First-principles data

gaseous Bi(SH) (name: (sulfanyl)bismuth) was studied in ωB97X-D3(BJ), where its Bi-S distance equals 2.477 Å.